Simulation summary

When hydrogen interstitial (H_i) in a-In-Hf-Zn-O with In:Hf:Zn = 3:1:2 (145-atom sample no. 2) is calculated with r2SCAN (remark: a learned potential made the glass; not checked against measurements; the RPA puts such levels lower in energy), the conduction band minimum minus the (+1/-1) transition level from the lowest formation energy over sites in each charge state (only the hydride included for -1) is -0.85 eV.
We ran r2SCAN on dissolved Na in Mo3Si in Pm-3n (rich limits set by the pure elements or spontaneous vacancies, ignoring other compounds) (remark: not checked against measurements) and found that its equilibrium interstitial diffusion activation energy Q in the Mo-rich limit, measured from its lowest-energy site is 6.81 eV and its equilibrium interstitial diffusion activation energy Q in the Si-rich limit, measured from its lowest-energy site is 7.25 eV.
We ran r²SCAN+rVV10 on Si(OEt)4 adsorbed on α-cristobalite SiO2(101) with 4.9 F per nm² (coverage 0.61 per nm², intact) (remark: not checked against measurements) and found that its ΔE_ads (negative means binding) is -0.73 eV.
When the elementary step Al(C2H5)Cl* + * → AlCl* + C2H5* on Al-terminated Ni2Al3(10-11) is calculated with rev-vdW-DF2 (remark: this method missed its lab check; the barrier may be too low, as DFT didn't follow the whole path), the E_TS − E_IS, with the adsorbed reactant as initial state is 0.36 eV.
When the removal of one surface atom as SiI(g) on Si(110) with one H on every top Si atom after H→I exchange of 7.2 per nm² (1.25 nm² cell) is calculated with HSE06//r²SCAN+rVV10 (remark: not checked against measurements; a rebuilt layer, which a real surface needn't reach; an upper bound), the energy cost of removal at the easiest site found, with any ligands abstracted from the surface is 4.79 eV.
When a surface Hf atom (bonded to 6 O, and to Cl of the adsorbate; 1.1 Å below the adsorbate-free surface's top heavy atom; Hf-O 1.96 to 2.26 Å, Hf-adsorbate Cl 2.83 Å) beside intact adsorbed SiCl4 on hydroxylated m-HfO2(001) at a bridging OH coverage of 7.6 nm⁻² (coverage 0.95 per nm²) is calculated with r²SCAN on r²SCAN+rVV10 geometries, the Q_Bader of Hf (ground state) is 2.62 e and the q_Bader(Hf) with the core hole (hole charge included) is 2.76 e.
We ran a mean-field microkinetic model on RPBE//rev-vdW-DF2 (worse than guessing on published processes) on rhodium thermal ALD on Rh(100), metal precursor dicarbonyl(cyclopentadienyl)rhodium(I), co-reactant H2O (doses: 10 Pa for 2 s then 100 Pa for 10 s, with 5 s purges) (remark: this model missed its lab check; the precursor already loosens a ligand as it lands; the model has no sink for the precursor's carbon, so any that stays limits growth; saturation is unsure, as dense layers rebuild the surface; self-limited growth) and found that its net growth per cycle (GPC) of Rh at 300 °C is 1.7 atoms/nm² and its net growth per cycle (GPC) of Rh at 400 °C is 2.1 atoms/nm².
We ran PBEsol on layered hexagonal (held flat) AlN with O on 6.25% of the anion sites and compensating vacancies on 2.08% of the cation sites (clamped to the wurtzite phase's (0001) plane at -1% biaxial strain, Al47N45O3 cell) (remark: not checked against measurements) and found that its lattice constant a is 3.083 Å and its unit-cell dimension along the c axis is 4.440 Å.
We ran HSE06 on r²SCAN geometries on the O atom (of those within 4 Å) whose 1s level changes most at an O vacancy (charge 0) in amorphous In-Zn oxide (In:Zn = 1:1) (remark: such values missed their lab check; a learned potential made the glass; some sites may ionize in a larger cell; some sites aren't minima in HSE06; some sites include a lasting rearrangement of the glass) and found that its absolute value of C_Q(¹⁷O), averaged over the 7 sites with 1 In + 3 Zn coordination is 2.17 MHz.
When the band of the bend of OH bonded to Ga (the higher in wavenumber of 2 such; 2 modes per cell) at the reacting site after the step O-H* + MoO2Cl2 → O-MoO2Cl* + HCl on GaAs(110), with one OH on each top Ga and one H on each top As (1.4 nm² cell) is calculated with rev-vdW-DF2 (remark: the product may have lower forms), the mean harmonic wavenumber weighted by IR intensity is 930 1/cm.
We ran HSE06 on r²SCAN geometries on a Zn atom (neighbours O at 1.91, 1.99 and 1.99 Å; H at 1.76 Å; nearest metal In at 2.93 Å; 1.76 Å from the defect) at an O vacancy with one H 3.3 Å away (charge 0; as H on metal; the missing O was bonded to 1 In, 1 Ga and 1 Zn; the metals nearest to the vacant site are In at 1.7 Å, Zn at 2.1 Å, In at 2.2 Å, Ga at 3.4 Å and In at 3.5 Å) in amorphous In-Ga-Zn oxide (In:Ga:Zn = 2:1:2) (remark: not checked against measurements; a learned potential made the glass; the isotropic part lacks core polarization; this form is never the stable one in HSE06) and found that its ⁶⁷Zn isotropic hf coupling is -8.0 MHz, its principal value of A(⁶⁷Zn) with the smallest magnitude is -6.1 MHz, its ⁶⁷Zn hyperfine principal value (intermediate in magnitude) is -7.9 MHz and its ⁶⁷Zn HFC tensor principal value of greatest magnitude is -10.0 MHz.
We ran HSE06 on the Si(Ga)–Vac(Ga) complex in InGaZnO4 (IGZO) in P2/m (with its cations ordered, net spin 1 μB at charge -1 and 0 μB at charge -2, in a metastable form at charge -1) (remark: one charge is never the lowest (negative U)) and found that its configuration coordinate displacement ΔQ for the -1/-2 transition is 3.14 amu^½ Å and its largest shift in atomic position between the relaxed -1 and -2 charge states is 0.18 Å.
We ran RPBE//rev-vdW-DF2 on the reaction Al(CH3CH(CH2)CH3)2(hfac)* → Al(CH3CH(CH2)CH3)2* + hfac* on Al/Cu-terminated η2-CuAl(001) (axes b < c < a) (hfac: hexafluoroacetylacetonate) (remark: only an estimate, as no saddle converged) and found that its E_TS − E_IS, with the adsorbed reactant as initial state is 1.33 eV and its transition-state energy referenced to the vapor-phase reactant is 0.77 eV.
When a Ga atom (bonded to 4 O; 3.05 Å from the defect) at interstitial H (charge -1; as a hydroxyl; nearest metals Ga at 2.4 Å, Ga at 2.5 Å, In at 2.6 Å, Ga at 3.0 Å and Ga at 3.1 Å) in amorphous oxide of In and Ga in the atomic ratio 1:5 is calculated with r2SCAN (remark: such values missed their lab check; a learned potential made the glass; metals trap two of the electrons, and in HSE06 such forms are almost never as stable as charge +1), the ⁷¹Ga NMR quadrupolar coupling parameter C_Q is -17.6 MHz and the electric field gradient asymmetry parameter is 0.51.
We ran HSE06 on Ga on Hf's site next to Y on Zr's site in HfZrO4 in Pc (an ordered alloy, in its lowest form at each charge) (remark: the pair may not be bound; not checked against measurements) and found that its relaxation volume at charge -2, Fermi level at the top of the valence band is 6.8 Å^3, its relaxation volume in charge state -2 with the Fermi level at the conduction band minimum is 3.3 Å^3, its change in formation energy per unit tensile biaxial strain in the (001) plane for charge state -2 with the Fermi level at the valence band maximum is -104 meV/% and its strain sensitivity of the charged-state formation energy at the VBM, q = -2, uniaxial tensile stress along [100], signed per unit tensile strain is -7 meV/%.
When Ni(PF3)4 adsorbed on Al/Ni-terminated NiAl(110) precovered with 11.0 H per nm² (1.64 nm² cell) is calculated with rev-vdW-DF2, the net charge of the adsorbed species by Bader analysis is -0.09 e, the Δφ on adsorption is -0.02 eV and the highest unscaled harmonic adsorbate frequency ω_max is 896 1/cm.
When the reaction Zr(C2H5)Cp2Cl* → ZrCp2Cl* + C2H5* on Al-terminated D023-ZrAl3(110) is calculated with r²SCAN+rVV10//rev-vdW-DF2 (remark: the same calculation in rev-vdW-DF2 missed its lab check), the E_TS − E_IS, with the adsorbed reactant as initial state is 0.35 eV.
When the gas-phase dissociative ionization e⁻ + Y(iPr)Cl2 → Y(iPr)Cl⁺ + Cl + 2 e⁻ is calculated with CCSD(T)//ωB97X-D3(BJ) (remark: not checked against measurements), the thermochemical reaction threshold ΔE(0 K) is 11.04 eV.
When a surface Sn atom (bonded to 5 O, and to O of the adsorbate; 2.0 Å below the adsorbate-free surface's top heavy atom) beside the adsorbed product of the step OH* + MeSO3H → O3SMe* + H2O on hydroxylated SnO2(110) surface of rutile carrying 4.7 terminal plus 4.7 bridging OH per nm² (coverage 0.78 per nm²) is calculated with r²SCAN+rVV10 (remark: the product may have lower forms), the shortest Sn–O bond length is 2.04 Å, the max. Sn-O bond distance is 2.07 Å and the Sn–O bond length to the adsorbate is 2.07 Å.
We ran r²SCAN+rVV10 on the band of the scissor of NH2 bonded to two Mo (one mode per cell) at the reacting site before the step NH2* → NH* + H* (earlier: NH2 is adsorbed alone) on clean Mo(110) surface (1.1 nm² cell) (remark: such values missed their lab check in r2SCAN+rVV10) and found that its harmonic wavenumber is 1541 1/cm and its harmonic wavenumber after deuteration (H → D) is 1136 1/cm.
We ran r²SCAN+rVV10 on polar orthorhombic (Pca21) Hf0.5Zr0.5O2 with Gd on 12.5% of the cation sites and compensating vacancies on 3.12% of the O sites ((001) film at 0% biaxial strain, one quasi-random Hf14Zr14Gd4O62 cell, uniform polarization reversal with oxygen crossing the cation planes, through Pbcm) (remark: not checked against measurements) and found that its polarization reversal barrier is 165.4 meV per formula unit, its E_reversed − E_initial (dopants fixed in place) is 26.6 meV per formula unit and its P_sp (half the switching charge along c) is 69.6 μC cm⁻².
We ran ωB97M-V//ωB97X-D3(BJ) on the gas-phase dissociation LaCl3(NMe3) → LaCl3 + NMe3 (remark: not checked against measurements) and found that its BDE at 0 K is 1.50 eV.
When an extra Mo atom in amorphous TeO2 (charge +5, Fermi level at mid-gap, mean over cells' lowest sites) is calculated with PBEsol on r²SCAN geometries (remark: not checked against measurements; a learned potential made the glass), the E_sol (ref. bulk Mo) is -0.71 eV and the solution energy (atomic Mo reference) is -7.83 eV.
We ran r²SCAN ΔSCF on a Ta atom (bonded to 1 O at 2.04 Å and 5 N at 2.07 to 2.31 Å; bonded to the added O; 2.1 Å into the electrode from the electrode's outer plane) at interstitial O (3.3 Å into the electrode from the electrode's outer plane) in a stack of TaN(001)/a-SiO2/TaN(001) MIM structure with 4.0 added oxygen atoms per nm² (remark: atoms' shifts narrowly missed their lab check; one small model of the interface; includes a wider rearrangement of the stack) and found that its Ta 4f BE shift vs. TaF5(g) (solid from E_F, gas from E_vac) is -11.75 eV and its Ta 4f BE shift vs. the mean BE inside the defect-free electrode is 0.06 eV.